DFT results

* NbW₃Te₈, 2D sheet: PET-MAD-S 1.6 (machine-learned potential) (remark: doubtful: the cell and its end members may not have kept one structure) ΔE_mix vs. isostructural 2D WTe₂ and 2D NbTe₂ -17.43 meV/atom
* Nb3WTe8, sheet: DFT (r2SCAN) (remark: doubtful: the cell and its end members may not have kept one structure) ΔE_mix vs. isostructural 2D WTe₂ and 2D NbTe₂ 1.133 meV/atom